r²SCAN+rVV10 gives Ba3 O7 Ta2 in Cmmm, orthorhombic a ⟨q_Bader⟩(Ba) of 1.38 e, a ⟨q_Bader⟩(Ta) of 2.75 e and a ⟨q_Bader⟩(O) of -1.38 e. r2SCAN gives YNiGa3Al in Cmcm a ⟨q_Bader⟩(Y) of 1.59 e, a ⟨q_Bader⟩(Ni) of -1.24 e, a ⟨q_Bader⟩(Ga) of -0.38 e and a ⟨q_Bader⟩(Al) of 0.78 e. r²SCAN+rVV10 predicts that C24H20AlCl4P in I-4 has a ⟨q_Bader⟩(Al) of 2.46 e, a ⟨q_Bader⟩(C) of -0.14 e, a ⟨q_Bader⟩(P) of 2.82 e, a ⟨q_Bader⟩(H) of 0.08 e and a ⟨q_Bader⟩(Cl) of -0.83 e. r2SCAN gives As2 In1 K1 O7 in P-1, triclinic a ⟨q_Bader⟩(K) of 0.90 e, a ⟨q_Bader⟩(In) of 2.09 e, a ⟨q_Bader⟩(As) of 2.83 e and a ⟨q_Bader⟩(O) of -1.24 e. r²SCAN+rVV10 predicts that As1 Ba1 In1 O1 in Pmc2_1, orthorhombic has a ⟨q_Bader⟩(Ba) of 1.46 e, a ⟨q_Bader⟩(In) of 1.14 e, a ⟨q_Bader⟩(As) of -1.25 e and a ⟨q_Bader⟩(O) of -1.35 e. r2SCAN gives Ba3 Gd2 O7 in I4/mmm, tetragonal a ⟨q_Bader⟩(Ba) of 1.57 e, a ⟨q_Bader⟩(Gd) of 2.11 e and a ⟨q_Bader⟩(O) of -1.28 e. r2SCAN gives Ca2MgCu4Si3 in P-4m2 a ⟨q_Bader⟩(Ca) of 1.39 e, a ⟨q_Bader⟩(Mg) of 1.51 e, a ⟨q_Bader⟩(Cu) of -0.65 e and a ⟨q_Bader⟩(Si) of -0.56 e. r2SCAN predicts that Ru5 Sc2 Si2 Ti1 in P4/mbm, tetragonal has a ⟨q_Bader⟩(Sc) of 1.63 e, a ⟨q_Bader⟩(Ti) of 1.41 e, a ⟨q_Bader⟩(Ru) of -1.21 e and a ⟨q_Bader⟩(Si) of 0.69 e.